{"compound": "Tl₃CoCl₅", "space_group": "P222₁, No. 17", "method": "r2SCAN+U", "D_calc [g/cc]": 5.63, "energy relative to competing phases [meV atom⁻¹]": 39}
{"compound": "VO (vanadium(II) oxide)", "space_group": "P6₃/mmc, No. 194", "method": "r2SCAN+U", "D_calc [g/cc]": 5.50, "energy relative to competing phases [meV atom⁻¹]": 28, "observed": "VO (cubic, defect NaCl type, Fm-3m): density = 5.76 g/cm³"}
{"compound": "MgPo (magnesium polonide)", "space_group": "P6₃mc, No. 186", "method": "DFT (r2SCAN)", "D_calc [g/cc]": 5.25, "energy relative to competing phases [meV atom⁻¹]": -402, "cohesive energy [eV per atom]": 2.72, "observed": "MgPo (NiAs type, P63/mmc): density = 6.7 g/cm³ (calculated from lattice parameters)"}
{"compound": "HfPt₂", "space_group": "P6₃/mmc, No. 194", "method": "DFT (PBE)", "D_calc [g/cc]": 18.10, "energy relative to competing phases [meV atom⁻¹]": 73, "cohesive energy [eV per atom]": 6.85, "total density of states (TDOS) at E_F [per eV per atom]": 0.56}
{"compound": "AuIn", "space_group": "Cmcm, No. 63", "method": "DFT (r2SCAN)", "D_calc [g/cc]": 12.28, "cohesive energy [eV per atom]": 3.18, "total density of states (TDOS) at E_F [per eV per atom]": 0.29}
{"compound": "RbCuF₄", "space_group": "P4/nmm, No. 129", "method": "DFT (r2SCAN)", "D_calc [g/cc]": 4.31, "energy relative to competing phases [meV atom⁻¹]": -19, "cohesive energy [eV per atom]": 3.56}
{"compound": "NbTeI", "space_group": "C2/m", "method": "r2SCAN+rVV10", "D_calc [g/cc]": 6.60, "energy relative to competing phases [meV atom⁻¹]": 10, "cohesive energy [eV per atom]": 4.19, "total density of states (TDOS) at E_F [per eV per atom]": 0.34}
{"compound": "VF5", "space_group": "I4/m", "method": "r2SCAN+U+rVV10", "D_calc [g/cc]": 3.31}
{"compound": "ErAl3O6", "space_group": "C2/c", "method": "DFT (PBE)", "D_calc [g/cc]": 5.27, "energy relative to competing phases [meV atom⁻¹]": 36}
{"compound": "CsCuO", "space_group": "Cmcm, No. 63", "method": "r2SCAN+rVV10", "D_calc [g/cc]": 4.67, "energy relative to competing phases [meV atom⁻¹]": -48, "cohesive energy [eV per atom]": 3.68}
{"compound": "Zr₂MnFe₃", "space_group": "R3̄m, No. 166", "system": "no spin", "method": "DFT (r2SCAN)", "D_calc [g/cc]": 8.23, "cohesive energy [eV per atom]": 4.58, "total density of states (TDOS) at E_F [per eV per atom]": 1.40}
{"compound": "monoclinic lithium metavanadate", "space_group": "C2/c, No. 15", "method": "DFT (r2SCAN)", "D_calc [g/cc]": 3.03, "energy relative to competing phases [meV atom⁻¹]": -4, "cohesive energy [eV per atom]": 5.48, "observed": "density = 3.005 g/cm³ (single crystal, Archimedes)"}